Simulation summary

EuRhSi3 (space group I4mm) was studied in r2SCAN, where its E_form equals -0.74 eV per atom.
Ca2Pt4Ga3Sb (space group P-4m2) was studied in r2SCAN, where its number of electrons in occupied 5d states per Pt atom equals 9.1, its DOS-weighted average of E − E_F over occupied Pt 5d states equals -3.69 eV, its number of electrons in occupied 4s states per Ga atom equals 1.3, its DOS-weighted average of E − E_F over occupied Ga 4s states equals -6.91 eV, its number of electrons in occupied 4p states per Ga atom equals 2.4 and its DOS-weighted average of E − E_F over occupied Ga 4p states equals -3.59 eV.